Formula	Space group	System	Method	Remark	Result
InBPAs	Pmm2	-	DFT (PBE)	without LO-TO splitting	top zone-centre optical mode 590 cm^-1
Ga2InAs2Sb	P3m1, no. 156	+4.5% biaxial strain in the (0001) plane	DFT (PBEsol)	-	strain-induced change in total energy 36.44 meV atom⁻¹; direction-averaged in-plane stress σip (positive for tension) 4.662 GPa
ZnMgO2	R3m, no. 160	+1% biaxial strain in the (0001) plane	PET-OMat-S+D3(BJ) (machine-learned potential)	-	volume 12.2 Å³/atom
NbWTi2O8	Imm2	-1% uniaxial strain along [010]	DFT (PBE)	-	average DOS within approximately ±0.4 eV of the Fermi level 0.607 states/eV per atom; strain-induced change in total energy 1.396 meV atom⁻¹; tension-positive uniaxial stress -3.731 GPa